DFT results

With GGA-PBEsol, we obtain for Ba2Bi2O5 (Ima2) (-4.5% (001) biaxial strain) a V/N of 18.3 Å³/atom.